Q: What does DFT-r2SCAN give for an interstitial Bi in porous organosilicate glass (SiCOH) (methyl:Si ratio 2:3) (charge state q = 0, lowest-energy site per supercell, averaged over supercells) (remark: this method missed its lab check; the glass is a bond-switching model)?
A: The distance from Bi to its nearest atom is 3.41 Å.